ReWMo2P4I4 (Pm) by MACE-MPA-0 (machine-learned potential) (remark: doubtful: it includes the strain energy of another functional's geometry) => alloy formation enthalpy from the Pmc21 parent compounds WMoP2I2 and ReMoP2I2 2.286 meV atom⁻¹